Simulation summary

Task: estimate the HSE result for Lu2Al2GaN5 (R-3m) (-2.4% uniaxial strain along [1-100]).
Answer: calculated bandgap energy 2.10 eV

Q: What does optB86b-vdW give for Ag2 Cu1 S4 Sn1 (No. 42)?
A: The density of states within about 0.4 eV of the Fermi energy is 0.490 states/eV per atom.

Task: estimate the TASK result for Ag2 Ru1 W1 (No. 119).
Answer: calculated bandgap energy 0.00 eV

Q: What does SOGGA give for Cd2 Hg4 S1 Te5 (No. 156)?
A: The elastic stiffness coefficient c44 is 12.11 GPa, the Poisson's ratio (Voigt–Reuss–Hill average) is 0.361, the speed of sound (longitudinal, polycrystalline) is 2.946 km s⁻¹, the transverse sound velocity vt of the polycrystalline aggregate is 1.375 km s⁻¹ and the elastic-constant Debye temperature TD is 144.6 K.

Task: estimate the MS-PBEl result for Al1 In1 Sc4 (No. 38).
Answer: atomic volume 22.6 A^3/atom

Task: estimate the r2SCAN+SOC result for Al1 C1 Nb1 Zr1 (No. 187).
Answer: density of states within about 0.2 eV of the Fermi energy 0.369 states/eV per atom

Task: estimate the r²SCAN result for Ca1 Pd1 Ru1 Si2 (No. 22).
Answer: atomic volume 16.9 A^3/atom

Q: What does rMS-RPBEl give for Cl6 Mg1 Sb1 Tl1 (No. 149)?
A: The atomic volume is 33.6 A^3/atom.